DFT results

At the PBEsol level, Lu-doped monoclinic ZrO<sub>2</sub> (P21/c) with Lu on 6.25% of cation sites and charge-compensating vacancies on 1.56% of O sites (in-plane lattice fixed to the polar phase's (001) plane at 0% biaxial strain, most stable orientation of this phase, one Zr<sub>30</sub>Lu<sub>2</sub>O<sub>63</sub> special quasirandom structure) (remark: not checked against measurements) shows a direction-averaged clamped-strain static permittivity of 20.2, a static relative permittivity perpendicular to the film plane, strain held fixed, long axis along the normal and twofold axis lying in the plane of 16.9, a mean optical dielectric constant of 5.24, a smallest principal value of ε<sub>r</sub>^S (static) of 16.7, an intermediate principal static dielectric constant at constant strain of 21.6 and a maximum principal value of the clamped static dielectric tensor (constant strain) of 22.3. At the PBEsol level, HfO<sub>2</sub> (polar orthorhombic Pca2₁) doped with La on 6.25% of the cation sublattice and charge-balanced by vacancies on 1.56% of O sites ((111) thin film under -3% biaxial strain, one quasirandom Hf<sub>30</sub>La<sub>2</sub>O<sub>63</sub> supercell) (remark: not checked against measurements) shows a direction-averaged clamped-strain static permittivity of 23.3, an out-of-plane static relative permittivity of the film, strain-clamped of 25.9, a mean optical dielectric constant of 5.11, a long-axis (a) static dielectric constant, strain-clamped of 20.1, a constant-strain static dielectric constant, b-axis component of 24.0 and a static dielectric constant along the polar c axis at fixed strain of 25.8. At the PBEsol level, rutile TiO<sub>2</sub> with 4 F_O and 1 V_Ti per 8-f.u. cell (lowest arrangement found, stress-free, space group C2/m, the ideal rutile cell's axes a ≤ b, single domain at 0 K and fixed strain) (remark: the same calculation in r2SCAN+rVV10 missed its lab check; undoped rutile TiO2 comes out much too soft) shows an average static permittivity ⟨ε<sub>s</sub>⟩ of 89.3, a static κ along the a axis of 99.2, a static dielectric constant along b of 99.2 and a static dielectric constant along c of 69.4. At the LDA level, P42/nmc tetragonal Hf<sub>0.5</sub>Zr<sub>0.5</sub>O<sub>2</sub>, Ca on 6.25% of cation sites, compensating O vacancies on 3.12% of O sites (in-plane lattice fixed to the polar phase's (111) plane at -2% biaxial strain, most stable orientation of this phase, one Hf<sub>15</sub>Zr<sub>15</sub>Ca<sub>2</sub>O<sub>62</sub> special quasirandom structure) (remark: the same calculation in r2SCAN+rVV10 missed its lab check; the tetragonal cell is distorted, and is tetragonal only on average) shows a direction-averaged clamped-strain static permittivity of 25.0, a clamped out-of-plane static dielectric constant, with the fourfold axis tilted about 55° from the normal of 29.2, a smallest principal value of ε<sub>r</sub>^S (static) of 21.6, an intermediate principal static dielectric constant at constant strain of 24.3 and a maximum principal value of the clamped static dielectric tensor (constant strain) of 29.3. According to PBEsol, polar orthorhombic (Pca21) ZrO2 with Zn on 3.12% of the cation sites and compensating vacancies on 1.56% of the O sites ((111) film at 0% biaxial strain, one quasi-random Zr31ZnO63 cell) (remark: not checked against measurements) has a direction-averaged clamped-strain static permittivity of 26.5, an out-of-plane static relative permittivity of the film, strain-clamped of 26.7, a mean optical dielectric constant of 5.46, a long-axis (a) static dielectric constant, strain-clamped of 22.4, a constant-strain static dielectric constant, b-axis component of 28.5 and a static dielectric constant along the polar c axis at fixed strain of 28.5. According to LDA, Ga-doped monoclinic ZrO<sub>2</sub> (P21/c) with Ga on 6.25% of cation sites and charge-compensating vacancies on 1.56% of O sites (in-plane lattice fixed to the polar phase's (111) plane at +2% biaxial strain, most stable orientation of this phase, one Zr<sub>30</sub>Ga<sub>2</sub>O<sub>63</sub> special quasirandom structure) (remark: not checked against measurements; functionals disagree widely) has a direction-averaged clamped-strain static permittivity of 21.6, a strain-clamped static relative permittivity normal to the film, long axis at about 55° and twofold axis at about 55° to the normal, which lies in the obtuse angle of 21.9, a smallest principal value of ε<sub>r</sub>^S (static) of 20.1, an intermediate principal static dielectric constant at constant strain of 21.6 and a maximum principal value of the clamped static dielectric tensor (constant strain) of 23.0. At the LDA level, polar orthorhombic (Pca21) ZrO2 with Sr on 6.25% of the cation sites and compensating vacancies on 3.12% of the O sites, with the dopants filling adjacent cation planes in turn, normal to the polar phase's c axis (stress-free, Zr30Sr2O62 cell) shows a direction-averaged clamped-strain static permittivity of 27.7, a long-axis (a) static dielectric constant, strain-clamped of 22.9, a constant-strain static dielectric constant, b-axis component of 26.7 and a static dielectric constant along the polar c axis at fixed strain of 33.5. According to LDA, Ga,F-codoped t-ZrO<sub>2</sub> (P42/nmc) with 3.12% Ga on the cation sublattice and 1.56% F on the anion sublattice (σ = 0, single SQS configuration, Zr<sub>31</sub>GaO<sub>63</sub>F) (remark: the same calculation in r2SCAN+rVV10 missed its lab check) has a direction-averaged clamped-strain static permittivity of 39.0, a smallest principal value of ε<sub>r</sub>^S (static) of 20.5, an intermediate principal static dielectric constant at constant strain of 47.4 and a maximum principal value of the clamped static dielectric tensor (constant strain) of 49.2. At the LDA level, polar orthorhombic (Pca21) HfO2 with Ce on 6.25% of the cation sites ((001) film at -1% biaxial strain, one quasi-random Hf30Ce2O64 cell) (remark: not checked against measurements) shows a direction-averaged clamped-strain static permittivity of 21.7, an out-of-plane static relative permittivity of the film, strain-clamped of 22.2, a mean optical dielectric constant of 5.34, a long-axis (a) static dielectric constant, strain-clamped of 19.3, a constant-strain static dielectric constant, b-axis component of 23.4 and a static dielectric constant along the polar c axis at fixed strain of 22.2. According to LDA, Hf<sub>0.5</sub>Zr<sub>0.5</sub>O<sub>2</sub>:In,Nb (12.5 and 12.5 cat%, respectively) in the monoclinic P21/c phase (σ = 0, single SQS configuration, Hf<sub>12</sub>Zr<sub>12</sub>In<sub>4</sub>Nb<sub>4</sub>O<sub>64</sub>) has a direction-averaged clamped-strain static permittivity of 19.9, a smallest principal value of ε<sub>r</sub>^S (static) of 16.0, an intermediate principal static dielectric constant at constant strain of 21.2 and a maximum principal value of the clamped static dielectric tensor (constant strain) of 22.6. According to HSE06, Pb-doped monoclinic ZrO<sub>2</sub> (P21/c) with Pb on 6.25% of cation sites and charge-compensating vacancies on 3.12% of O sites (σ = 0, single SQS configuration, Zr<sub>30</sub>Pb<sub>2</sub>O<sub>62</sub>) has a direction-averaged clamped-strain static permittivity of 21.7, a smallest principal value of ε<sub>r</sub>^S (static) of 18.7, an intermediate principal static dielectric constant at constant strain of 21.6 and a maximum principal value of the clamped static dielectric tensor (constant strain) of 24.7. According to r2SCAN, m-phase ZrO<sub>2</sub> (P21/c) with a germanium content of 6.25% of all cations (in-plane lattice fixed to the polar phase's (111) plane at +2% biaxial strain, most stable orientation of this phase, one Zr<sub>30</sub>Ge<sub>2</sub>O<sub>64</sub> special quasirandom structure) (remark: not checked against measurements) has a direction-averaged clamped-strain static permittivity of 21.5, a strain-clamped static relative permittivity normal to the film, long axis at about 55° and twofold axis at about 55° to the normal, which lies in the obtuse angle of 21.8, a mean optical dielectric constant of 4.96, a smallest principal value of ε<sub>r</sub>^S (static) of 17.7, an intermediate principal static dielectric constant at constant strain of 22.8 and a maximum principal value of the clamped static dielectric tensor (constant strain) of 24.0. According to r2SCAN, tetragonal (P42/nmc) ZrO2 with Dy on 12.5% of the cation sites and compensating vacancies on 3.12% of the O sites (stress-free, one quasi-random Zr28Dy4O62 cell) (remark: the same calculation in r2SCAN+rVV10 missed its lab check) has a direction-averaged clamped-strain static permittivity of 35.7, a smallest principal value of ε<sub>r</sub>^S (static) of 29.8, an intermediate principal static dielectric constant at constant strain of 35.5 and a maximum principal value of the clamped static dielectric tensor (constant strain) of 41.9. At the r2SCAN level, Zn-doped monoclinic Hf<sub>0.5</sub>Zr<sub>0.5</sub>O<sub>2</sub> (P21/c) with Zn on 3.12% of cation sites and charge-compensating vacancies on 1.56% of O sites (in-plane lattice fixed to the polar phase's (001) plane at +2% biaxial strain, most stable orientation of this phase, one Zr<sub>16</sub>Hf<sub>15</sub>ZnO<sub>63</sub> special quasirandom structure) (remark: not checked against measurements) shows a direction-averaged clamped-strain static permittivity of 18.7, an ε<sub>r</sub>,⊥ (static, clamped), long axis and twofold axis in the film's plane of 20.9, a mean optical dielectric constant of 4.65, a smallest principal value of ε<sub>r</sub>^S (static) of 15.9, an intermediate principal static dielectric constant at constant strain of 19.2 and a maximum principal value of the clamped static dielectric tensor (constant strain) of 21.0. According to HSE06, HfO<sub>2</sub> (polar orthorhombic Pca2₁) doped with Bi on 12.5% of the cation sublattice and charge-balanced by vacancies on 3.12% of O sites (σ = 0, single SQS configuration, Hf<sub>28</sub>Bi<sub>4</sub>O<sub>62</sub>) has a direction-averaged clamped-strain static permittivity of 24.1, a long-axis (a) static dielectric constant, strain-clamped of 21.3, a constant-strain static dielectric constant, b-axis component of 24.7 and a static dielectric constant along the polar c axis at fixed strain of 26.4. According to PBEsol, polar orthorhombic Hf<sub>0.5</sub>Zr<sub>0.5</sub>O<sub>2</sub> with Ti substituting for 6.25% of the cations ((001) thin film under 0% biaxial strain, one quasirandom Hf<sub>15</sub>Zr<sub>15</sub>Ti<sub>2</sub>O<sub>64</sub> supercell) (remark: not checked against measurements) has a direction-averaged clamped-strain static permittivity of 26.7, an out-of-plane static relative permittivity of the film, strain-clamped of 27.3, a mean optical dielectric constant of 5.47, a long-axis (a) static dielectric constant, strain-clamped of 23.2, a constant-strain static dielectric constant, b-axis component of 29.7 and a static dielectric constant along the polar c axis at fixed strain of 27.3. According to PBEsol, tetragonal (P42/nmc) Hf0.5Zr0.5O2 with Y on 6.25% of the cation sites and compensating vacancies on 1.56% of the O sites (clamped to the polar phase's (001) plane at +1% biaxial strain, in its own lowest orientation, one quasi-random Hf15Zr15Y2O63 cell) (remark: the same calculation in r2SCAN+rVV10 missed its lab check; the tetragonal cell is distorted, and is tetragonal only on average) has a direction-averaged clamped-strain static permittivity of 38.1, a static ε^S<sub>33</sub> in the film frame, with the fourfold axis in the film plane of 43.7, a smallest principal value of ε<sub>r</sub>^S (static) of 22.6, an intermediate principal static dielectric constant at constant strain of 33.6 and a maximum principal value of the clamped static dielectric tensor (constant strain) of 58.0. According to HSE06, ZrO<sub>2</sub>:Y,W (12.5 and 6.25 cat%, respectively) in the monoclinic P21/c phase (σ = 0, single SQS configuration, Zr<sub>26</sub>Y<sub>4</sub>W<sub>2</sub>O<sub>64</sub>) has a direction-averaged clamped-strain static permittivity of 20.6, a smallest principal value of ε<sub>r</sub>^S (static) of 16.6, an intermediate principal static dielectric constant at constant strain of 21.5 and a maximum principal value of the clamped static dielectric tensor (constant strain) of 23.7. At the r2SCAN level, Ce-doped tetragonal ZrO<sub>2</sub> (P42/nmc) with 6.25% of the cation sites substituted (in-plane lattice fixed to the polar phase's (001) plane at +2% biaxial strain, most stable orientation of this phase, one Zr<sub>30</sub>Ce<sub>2</sub>O<sub>64</sub> special quasirandom structure) (remark: the same calculation in r2SCAN+rVV10 missed its lab check; the tetragonal cell is distorted, and is tetragonal only on average) shows a direction-averaged clamped-strain static permittivity of 20.1, a static ε^S<sub>33</sub> in the film frame, with the fourfold axis in the film plane of 21.9, a smallest principal value of ε<sub>r</sub>^S (static) of 15.8, an intermediate principal static dielectric constant at constant strain of 21.8 and a maximum principal value of the clamped static dielectric tensor (constant strain) of 22.7. At the r2SCAN level, ZrO<sub>2</sub>:Ba,Nb (3.12 and 6.25 cat%, respectively) in the monoclinic P21/c phase (σ = 0, single SQS configuration, Zr<sub>29</sub>Nb<sub>2</sub>BaO<sub>64</sub>) shows a direction-averaged clamped-strain static permittivity of 22.2, a smallest principal value of ε<sub>r</sub>^S (static) of 17.6, an intermediate principal static dielectric constant at constant strain of 23.7 and a maximum principal value of the clamped static dielectric tensor (constant strain) of 25.2. According to r2SCAN, the noncentrosymmetric orthorhombic Pca2₁ polymorph of Hf<sub>0.5</sub>Zr<sub>0.5</sub>O<sub>2</sub> ((111) thin film under +3% biaxial strain, one quasirandom Hf<sub>16</sub>Zr<sub>16</sub>O<sub>64</sub> supercell) (remark: not checked against measurements) has a direction-averaged clamped-strain static permittivity of 29.3, an out-of-plane static relative permittivity of the film, strain-clamped of 27.1, a mean optical dielectric constant of 4.84, a long-axis (a) static dielectric constant, strain-clamped of 21.7, a constant-strain static dielectric constant, b-axis component of 32.1 and a static dielectric constant along the polar c axis at fixed strain of 34.2. At the PBEsol level, ZrO<sub>2</sub> (polar orthorhombic Pca2₁) doped with Y on 6.25% of the cation sublattice and charge-balanced by vacancies on 1.56% of O sites ((111) thin film under -1% biaxial strain, one quasirandom Zr<sub>30</sub>Y<sub>2</sub>O<sub>63</sub> supercell) (remark: not checked against measurements) shows a direction-averaged clamped-strain static permittivity of 25.8, an out-of-plane static relative permittivity of the film, strain-clamped of 26.0, a mean optical dielectric constant of 5.42, a long-axis (a) static dielectric constant, strain-clamped of 21.8, a constant-strain static dielectric constant, b-axis component of 27.3 and a static dielectric constant along the polar c axis at fixed strain of 28.3. At the PBEsol level, tetragonal ZrO<sub>2</sub>:Gd,Nb (P42/nmc, 3.12% Gd and 3.12% Nb relative to all cations) (σ = 0, single SQS configuration, Zr<sub>30</sub>GdNbO<sub>64</sub>) (remark: the same calculation in r2SCAN+rVV10 missed its lab check) shows a direction-averaged clamped-strain static permittivity of 51.6, a smallest principal value of ε<sub>r</sub>^S (static) of 20.4, an intermediate principal static dielectric constant at constant strain of 63.9 and a maximum principal value of the clamped static dielectric tensor (constant strain) of 70.3. According to PBEsol, HfO<sub>2</sub> (polar orthorhombic Pca2₁) doped with Sc on 6.25% of the cation sublattice and charge-balanced by vacancies on 1.56% of O sites ((001) thin film under +3% biaxial strain, one quasirandom Hf<sub>30</sub>Sc<sub>2</sub>O<sub>63</sub> supercell) (remark: not checked against measurements) has a direction-averaged clamped-strain static permittivity of 26.5, an out-of-plane static relative permittivity of the film, strain-clamped of 26.6, a mean optical dielectric constant of 5.07, a long-axis (a) static dielectric constant, strain-clamped of 21.8, a constant-strain static dielectric constant, b-axis component of 31.1 and a static dielectric constant along the polar c axis at fixed strain of 26.6. At the PBEsol level, Ruddlesden-Popper Sr<sub>2</sub>TiO<sub>4</sub> with 2 Ti replaced by Zr per 4 formula units (lowest arrangement found, stress-free, space group P21/c, the ideal Ruddlesden-Popper cell's axes a ≤ b, single domain at 0 K and fixed strain) (remark: the same calculation in r2SCAN+rVV10 missed its lab check) shows an average static permittivity ⟨ε<sub>s</sub>⟩ of 33.9, a static κ along the a axis of 41.6, a static dielectric constant along b of 41.6 and a static dielectric constant along c of 18.6. At the r2SCAN+rVV10 with PBEsol's Born charges and ε∞ level, the 16-formula-unit anatase TiO<sub>2</sub> cell containing 1 Ca_Ti and 2 F_O (lowest in energy of the arrangements tried, relaxed to σ<sub>ij</sub> = 0, P-4m2 space group, ideal anatase frame with a ≤ b, one domain, fixed-strain response at 0 K) (remark: this method missed its lab check) shows an average static permittivity ⟨ε<sub>s</sub>⟩ of 40.5, a static κ along the a axis of 48.5, a static dielectric constant along b of 48.5 and a static dielectric constant along c of 24.6. At the LDA level, CaTiO<sub>3</sub> in its perovskite form ((111) film at 0% biaxial strain, space group Pnma, pseudocubic axes a ≤ b ≤ c, single domain at 0 K and fixed strain) (remark: the same calculation in r2SCAN+rVV10 missed its lab check; functionals disagree over twofold along one direction; functionals disagree on whether it's polar; r2SCAN+rVV10 overestimates undoped CaTiO3's permittivity) shows an average static permittivity ⟨ε<sub>s</sub>⟩ of 243, an out-of-plane static dielectric constant of 201, a static κ along the a axis of 145, a static dielectric constant along b of 293 and a static dielectric constant along c of 293. According to PBEsol, polar orthorhombic (Pca21) HfO<sub>2</sub> with N on 3.12% of the anion sites and compensating vacancies on 1.56% of the O sites ((001) film, biaxial misfit strain +2%, Hf<sub>32</sub>O<sub>61</sub>N<sub>2</sub> computational cell) (remark: not checked against measurements) has a direction-averaged clamped-strain static permittivity of 24.5, an out-of-plane static relative permittivity of the film, strain-clamped of 24.4, a mean optical dielectric constant of 5.21, a long-axis (a) static dielectric constant, strain-clamped of 21.7, a constant-strain static dielectric constant, b-axis component of 27.3 and a static dielectric constant along the polar c axis at fixed strain of 24.4. At the PBEsol level, m-phase HfO<sub>2</sub> (P21/c) with a tin content of 37.5% of all cations (σ = 0, single SQS configuration, Hf<sub>20</sub>Sn<sub>12</sub>O<sub>64</sub>) (remark: the monoclinic phase is strongly distorted) shows a direction-averaged clamped-strain static permittivity of 20.2, a smallest principal value of ε<sub>r</sub>^S (static) of 14.8, an intermediate principal static dielectric constant at constant strain of 19.7 and a maximum principal value of the clamped static dielectric tensor (constant strain) of 26.0. According to r2SCAN+rVV10, ZrO<sub>2</sub>:Sc,Ta (12.5 and 12.5 cat%, respectively) in the monoclinic P21/c phase (σ = 0, single SQS configuration, Zr<sub>24</sub>Sc<sub>4</sub>Ta<sub>4</sub>O<sub>64</sub>) has a direction-averaged clamped-strain static permittivity of 20.2, a smallest principal value of ε<sub>r</sub>^S (static) of 16.3, an intermediate principal static dielectric constant at constant strain of 21.3 and a maximum principal value of the clamped static dielectric tensor (constant strain) of 23.1. According to LDA, P42/nmc tetragonal Hf<sub>0.5</sub>Zr<sub>0.5</sub>O<sub>2</sub>, Mg on 6.25% of cation sites, compensating O vacancies on 3.12% of O sites (in-plane lattice fixed to the polar phase's (111) plane at 0% biaxial strain, most stable orientation of this phase, one Hf<sub>15</sub>Zr<sub>15</sub>Mg<sub>2</sub>O<sub>62</sub> special quasirandom structure) (remark: the same calculation in r2SCAN+rVV10 missed its lab check; the tetragonal cell is distorted, and is tetragonal only on average) has a direction-averaged clamped-strain static permittivity of 30.7, a clamped out-of-plane static dielectric constant, with the fourfold axis tilted about 55° from the normal of 29.4, a smallest principal value of ε<sub>r</sub>^S (static) of 21.9, an intermediate principal static dielectric constant at constant strain of 33.7 and a maximum principal value of the clamped static dielectric tensor (constant strain) of 36.6. At the PBEsol level, Cd-doped monoclinic HfO<sub>2</sub> (P21/c) with Cd on 3.12% of cation sites and charge-compensating vacancies on 1.56% of O sites (σ = 0, single SQS configuration, Hf<sub>31</sub>CdO<sub>63</sub>) shows a direction-averaged clamped-strain static permittivity of 18.1, a smallest principal value of ε<sub>r</sub>^S (static) of 15.0, an intermediate principal static dielectric constant at constant strain of 18.9 and a maximum principal value of the clamped static dielectric tensor (constant strain) of 20.3.